ωB97M-V//ωB97X-D3(BJ) run on gas-phase ion-pair formation e⁻ + CH2SiMe3 → CH3Si(CH)(CH3)2⁺ (rearranged) + H⁻ + e⁻, parent molecule: trimethylsilylmethyl radical (remark: not checked against measurements) finished: thermochemical threshold energy at 0 K = 9.30 eV
r2SCAN-D4//ωB97X-D3(BJ) run on gas-phase dissociative ionization e⁻ + HNEtMe → NEtMe + H⁺ + 2 e⁻, parent molecule: ethylmethylamine finished: thermochemical threshold energy at 0 K = 17.29 eV
B2GP-PLYP-D3(BJ)//ωB97X-D3(BJ) run on free-electron capture by gas-phase H2S2 with loss of neutral SH to form SH⁻, parent molecule: disulfane (remark: not checked against measurements) finished: thermochemical threshold energy at 0 K = 0.38 eV
r2SCAN-D4//ωB97X-D3(BJ) run on gas-phase dissociative ionization e⁻ + ZnCl(NEt2) → ZnCl⁺ + NEt2 + 2 e⁻ (remark: not checked against measurements) finished: thermochemical threshold energy at 0 K = 11.92 eV
PBE0-D3(BJ)//ωB97X-D3(BJ) run on the gas-phase dissociative ionization e⁻ + SiMe3(StBu) → SiMe2(StBu) + CH3⁺ + 2 e⁻ (remark: not checked against measurements) finished: thermochemical threshold energy at 0 K = 13.63 eV
CCSD(T)//ωB97X-D3(BJ) run on the gas-phase ion-pair formation e⁻ + Ta(O)Me → TaO⁺ + CH3⁻ + e⁻ (remark: not checked against measurements) finished: thermochemical threshold energy at 0 K = 10.43 eV
CCSD(T)//ωB97X-D3(BJ) run on gas-phase electron-impact dissociative ionization Si(CF3)2 + e⁻ → CF3⁺ + Si(CF3) + 2e⁻ (remark: not checked against measurements) finished: thermochemical threshold energy at 0 K = 12.01 eV
B2GP-PLYP-D3(BJ)//ωB97X-D3(BJ) run on the gas-phase dissociative ionization e⁻ + Zn(OH)2 → Zn(OH) + OH⁺ + 2 e⁻ (remark: not checked against measurements) finished: thermochemical threshold energy at 0 K = 17.11 eV
B2GP-PLYP-D3(BJ)//ωB97X-D3(BJ) run on gas-phase ion-pair formation e⁻ + SiMe3(O2CH) → SiMe2(O2CH)⁺ + CH3⁻ + e⁻ (remark: not checked against measurements) finished: thermochemical threshold energy at 0 K = 9.66 eV
PBE0-D3(BJ)//ωB97X-D3(BJ) run on the gas-phase dissociative electron attachment e⁻ + SiHF → SiF + H⁻ (remark: not checked against measurements) finished: thermochemical threshold energy at 0 K = 2.40 eV
CCSD(T)//ωB97X-D3(BJ) run on dissociative electron attachment to gas-phase ScCl2(NCO) yielding Cl⁻ and ScCl(NCO) (remark: not checked against measurements) finished: thermochemical threshold energy at 0 K = 2.00 eV
ωB97M-V//ωB97X-D3(BJ) run on the gas-phase ion-pair formation e⁻ + CF3CHFCHF2 → CHF2CHF⁻ (as loosely held pieces) + CF3⁺ + e⁻, parent molecule: 1,1,1,2,3,3-hexafluoropropane (remark: not checked against measurements) finished: thermochemical threshold energy at 0 K = 11.12 eV
PBE0-D3(BJ)//ωB97X-D3(BJ) run on the gas-phase dissociative ionization e⁻ + GeF(OH)2 → Ge(OH)2 + F⁺ + 2 e⁻ (remark: not checked against measurements) finished: thermochemical threshold energy at 0 K = 20.54 eV
PBE0-D3(BJ)//ωB97X-D3(BJ) run on gas-phase dissociative electron attachment e⁻ + GeMe2(OMe) → GeMe(OMe)⁻ + CH3 (remark: not checked against measurements) finished: thermochemical threshold energy at 0 K = 1.16 eV
PBE0-D3(BJ)//ωB97X-D3(BJ) run on gas-phase dissociative ionization e⁻ + Ge(CH2tBu)Cl3 → GeCl3 + CH2tBu⁺ (rearranged) + 2 e⁻ (remark: not checked against measurements) finished: thermochemical threshold energy at 0 K = 9.58 eV
CCSD(T)//ωB97X-D3(BJ) run on dissociative ionization of gaseous Ir(PH3) by electron impact yielding Ir⁺ + PH3 + 2 e⁻ (remark: not checked against measurements; a ground state's spin is unsure) finished: thermochemical threshold energy at 0 K = 10.85 eV
B2GP-PLYP-D3(BJ)//ωB97X-D3(BJ) run on gas-phase ion-pair formation e⁻ + Mo(NtBu)2(NH2)2 → Mo(NtBu)(NH2)2⁻ + NtBu⁺ (rearranged) + e⁻ (remark: not checked against measurements) finished: thermochemical threshold energy at 0 K = 10.67 eV
PBE0-D3(BJ)//ωB97X-D3(BJ) run on gas-phase dissociative electron attachment e⁻ + MoO2(Me-amd)2 → MoO(Me-amd)2⁻ + O, Me-amd: N,N'-dimethylacetamidinato (remark: not checked against measurements) finished: thermochemical threshold energy at 0 K = 5.42 eV
ωB97M-V//ωB97X-D3(BJ) run on the gas-phase dissociative electron attachment e⁻ + GaBr3(CO) → GaBr3⁻ + CO (remark: not checked against measurements) finished: thermochemical threshold energy at 0 K = -1.79 eV
CCSD(T)//ωB97X-D3(BJ) run on the gas-phase dissociative electron attachment e⁻ + RhBr(CO)3 → Rh(CO)3⁻ + Br (remark: not checked against measurements) finished: thermochemical threshold energy at 0 K = 0.88 eV
CCSD(T)//ωB97X-D3(BJ) run on gas-phase EI fragmentation SnCl3(NH2) + e⁻ → [SnCl2(NH2)]⁺ + Cl + 2e⁻ (remark: not checked against measurements) finished: thermochemical threshold energy at 0 K = 11.62 eV
B2GP-PLYP-D3(BJ)//ωB97X-D3(BJ) run on gas-phase dissociative ionization e⁻ + GaF3(NCMe) → GaF2(NCMe) + F⁺ + 2 e⁻, NCMe: acetonitrile (remark: not checked against measurements) finished: thermochemical threshold energy at 0 K = 23.04 eV
B2GP-PLYP-D3(BJ)//ωB97X-D3(BJ) run on e + AsH(C2H3) → AsH⁻ + C2H3 (dissociative attachment, gas phase) (remark: not checked against measurements) finished: thermochemical threshold energy at 0 K = 2.01 eV
ωB97M-V//ωB97X-D3(BJ) run on dissociative (e,2e) reaction of gas-phase GeFCl3 leading to neutral GeFCl2 and the Cl⁺ ion (remark: not checked against measurements) finished: thermochemical threshold energy at 0 K = 16.83 eV